Simulation summary

Task: estimate the r²SCAN result for kesterite Ag2ZnGeS4 in I-4.
Answer: volumetric mass density 4.66 g/cm^3, decomposition energy (negative if stable) -19 meV atom⁻¹ and atomisation energy per atom 3.33 eV per atom
In experiments on Ag2ZnGeS4 (tetragonal), the density is 4.6799 g/cm³ (calculated from X-ray cell).

Q: What does r2SCAN+rVV10 give for L10 PtPd?
A: The volumetric mass density is 16.83 g/cm^3, the decomposition energy (negative if stable) is 7 meV atom⁻¹, the atomisation energy per atom is 5.32 eV per atom and the density of states at the Fermi level is 1.65 per eV per atom.

Q: What does r2SCAN+rVV10 give for Nd3KTe4 in #194?
A: The volumetric mass density is 5.97 g/cm^3, the decomposition energy (negative if stable) is 5 meV atom⁻¹ and the density of states at the Fermi level is 0.41 per eV per atom.

Task: estimate the r²SCAN result for Pt2Tl2O7 pyrochlore.
Answer: volumetric mass density 11.43 g/cm^3, decomposition energy (negative if stable) -155 meV atom⁻¹ and atomisation energy per atom 4.04 eV per atom

Q: What does r2SCAN+rVV10 give for AgZnGaSe3 in Cm?
A: The volumetric mass density is 5.58 g/cm^3, the decomposition energy (negative if stable) is 21 meV atom⁻¹ and the atomisation energy per atom is 3.26 eV per atom.

Task: estimate the GGA-PBEsol result for Mo6NdSe8 in #148.
Answer: volumetric mass density 7.48 g/cm^3 and density of states at the Fermi level 0.44 per eV per atom

Q: What does r²SCAN give for Al2Co3Si in #164?
A: The volumetric mass density is 6.53 g/cm^3, the decomposition energy (negative if stable) is 3 meV atom⁻¹, the atomisation energy per atom is 4.86 eV per atom and the density of states at the Fermi level is 0.32 per eV per atom.

Task: estimate the r²SCAN result for Au2Yb in #139.
Answer: volumetric mass density 15.07 g/cm^3, decomposition energy (negative if stable) -38 meV atom⁻¹, atomisation energy per atom 3.78 eV per atom and density of states at the Fermi level 1.49 per eV per atom

Task: estimate the r²SCAN result for ZnMg2N2 in #139.
Answer: volumetric mass density 3.97 g/cm^3, decomposition energy (negative if stable) 62 meV atom⁻¹ and atomisation energy per atom 3.50 eV per atom

Q: What does r2SCAN+rVV10 give for InScSe2 in #166?
A: The volumetric mass density is 5.26 g/cm^3, the decomposition energy (negative if stable) is 35 meV atom⁻¹ and the atomisation energy per atom is 4.42 eV per atom.

Task: estimate the r2SCAN+rVV10 result for ZnBa3O4 in #167.
Answer: volumetric mass density 6.12 g/cm^3, decomposition energy (negative if stable) 29 meV atom⁻¹ and atomisation energy per atom 5.04 eV per atom

Q: What does r²SCAN give for SnPdY in #62?
A: The volumetric mass density is 7.88 g/cm^3, the decomposition energy (negative if stable) is -53 meV atom⁻¹, the atomisation energy per atom is 4.82 eV per atom and the density of states at the Fermi level is 0.43 per eV per atom.